lanthanum platinum silicide (LaPtSi2) (space group Cmcm), (100) surface by r²SCAN => vacuum work function 3.87 eV
nickel palladium gallium telluride (NiPd2GaTe2) (space group P6_3/mmc) by r²SCAN => 300 K resistivity of 8-nm-wide square nanowires calculated with the r²SCAN functional 33.2 μΩ cm